MgZn3 (space group R-3m), (01-12) surface, ending in 3 Zn over Mg by r2SCAN → surface energy per unit area 0.92 J/m2
high-temperature barium germanate, (011)-oriented surface, BaO-terminated, with O beneath by r2SCAN → surface energy per unit area 0.77 J/m2
Ba$_{2}$BiInS$_{5}$ (space group Cmc2$_{1}$, orthorhombic), (100)-oriented surface, Ba$_{2}$BiInS$_{5}$-terminated, with Ba$_{2}$BiInS$_{5}$ beneath by r²SCAN+rVV10 → surface energy per unit area 0.81 J/m2
Sr2La2Cr3MoO12 (space group C2/m), (11-3) surface, ending in 4 O over O by r²SCAN+U → surface energy per unit area 1.44 J/m2
Bi$_{2}$CoO$_{3}$(SO$_{4}$) (space group Pbcm, orthorhombic), (010)-oriented surface, terminated by half a layer of O, with Co beneath by r²SCAN+U+rVV10 → surface energy per unit area 0.92 J/m2
RbSm3F10 (space group Fm-3m), (100) surface, ending in Sm over half a plane of Rb and 4 F by r2SCAN → surface energy per unit area 0.70 J/m2
Co4TiMg (space group F-43m), (110) surface plane, top layer a half-occupied layer of Co, then MgTiCo2 by r2SCAN → surface energy per unit area 2.23 J/m2
YPtSb (space group F-43m), (100) surface, ending in half a plane of Pt over YSb by r2SCAN → surface energy per unit area 1.20 J/m2
Ca$_{8}$Al$_{3}$ (space group P$\bar{1}$, triclinic), (1$\bar{1}$0)-oriented surface, Ca-terminated, with Ca and Ca$_{2}$Al$_{2}$ beneath by r2SCAN → surface energy per unit area 0.70 J/m2
CsCl-type MgAu, (100)-oriented surface, terminated by half a layer of Au, with Mg beneath by r2SCAN → surface energy per unit area 1.22 J/m2
Y2CuGa2 (space group C2/m), (100) surface, ending in Cu over Y by r2SCAN → surface energy per unit area 1.46 J/m2
ordered Ta$_{0.2}$Nb$_{0.8}$C (space group Immm, orthorhombic), (001)-oriented surface, terminated by half a layer of TaC, with NbC beneath by r2SCAN → surface energy per unit area 2.47 J/m2
InGeTe2 (space group R-3m), (10-11) surface, ending in half a plane of Ge over Te by r²SCAN+rVV10 → surface energy per unit area 0.43 J/m2
CmSi$_{2}$ (space group I4$_{1}$/amd, tetragonal), (001)-oriented surface, Si-terminated, with Cm beneath by r2SCAN → surface energy per unit area 1.00 J/m2
Hg5O4Cl2 (space group Ibam), (010) surface, ending in Hg over HgO2 by r2SCAN → surface energy per unit area 0.23 J/m2
BaSb3 (space group C2/m), (100) surface, ending in Sb over 2 Sb by r²SCAN+rVV10 → surface energy per unit area 0.57 J/m2
C$_{2}$H$_{5}$CdN$_{3}$O$_{5}$S (space group P$\bar{1}$, triclinic), (1$\bar{1}$2)-oriented surface, O-terminated, with HO beneath by r²SCAN+rVV10 → surface energy per unit area 0.31 J/m2
UNa2Te2O10 (space group C2/m), (100) surface plane, top layer Na, then O by r2SCAN → surface energy per unit area 0.36 J/m2
perovskite SrOsO$_{3}$ (space group Pnma, orthorhombic), (100)-oriented surface, terminated by 2 O, with Sr beneath by r2SCAN → surface energy per unit area 1.25 J/m2
barium arsenate (Ba$_{3}$(AsO$_{4}$)$_{2}$) (space group R$\bar{3}$m, rhombohedral), (01$\bar{1}$2)-oriented surface, O-terminated, with Ba beneath by r2SCAN → surface energy per unit area 0.76 J/m2
Cd$_{3}$TeS$_{2}$ (space group Fdd2, orthorhombic), (010)-oriented surface, S-terminated, with Cd$_{2}$Te beneath by r²SCAN+rVV10 → surface energy per unit area 0.44 J/m2
rock-salt sodium chloride, (110)-oriented surface, terminated by half a layer of NaCl, with NaCl beneath by r2SCAN → surface energy per unit area 0.32 J/m2; vs experiment: NaCl (Fm-3m): surface energy = 0.3 J/m² (single crystal)
L12 lanthanum tristannide, (100)-oriented surface, terminated by half a layer of Sn, with LaSn beneath by r2SCAN → surface energy per unit area 0.67 J/m2
Al$_{2}$Ti$_{7}$O$_{15}$ (space group C2/m, monoclinic), (001)-oriented surface, terminated by half a layer of O, with 2 O beneath by r2SCAN → surface energy per unit area 1.02 J/m2
ScZr$_{3}$N (space group Pm$\bar{3}$m, cubic), (110)-oriented surface, terminated by half a layer of Zr, with ScZrN beneath by r2SCAN → surface energy per unit area 1.94 J/m2
La$_{2}$MoN$_{4}$ (space group P2$_{1}$/c, monoclinic), (001)-oriented surface, LaN-terminated, with N beneath by r2SCAN → surface energy per unit area 1.07 J/m2
Nd$_{2}$TeS$_{2}$ (space group P$\bar{3}$m1, trigonal), (0001)-oriented surface, S-terminated, with Nd beneath by r²SCAN+rVV10 → surface energy per unit area 0.62 J/m2
Sc$_{6}$S$_{5}$ (space group C2/m, monoclinic), (131)-oriented surface, Sc$_{6}$S$_{5}$-terminated, with Sc$_{6}$S$_{5}$ beneath by r2SCAN → surface energy per unit area 0.70 J/m2
Sr$_{2}$BiV$_{3}$O$_{11}$ (space group P$\bar{1}$, triclinic), (10$\bar{1}$)-oriented surface, O-terminated, with O, O, SrO, SrVO, BiVO$_{2}$ and V beneath by r2SCAN → surface energy per unit area 0.53 J/m2
BaAg$_{2}$CuV$_{2}$O$_{8}$ (space group P$\bar{1}$, triclinic), (001)-oriented surface, terminated by half a layer of Cu, with O, O, Ag, O, V, O and Ba beneath by r2SCAN → surface energy per unit area 0.64 J/m2
BaLaAgTe$_{3}$ (space group Cmcm, orthorhombic), (010)-oriented surface, Ba-terminated, with 2 Te beneath by r²SCAN+rVV10 → surface energy per unit area 0.56 J/m2
Co3C (space group Pnma), (010) surface, ending in Co over CoC by r2SCAN → surface energy per unit area 2.41 J/m2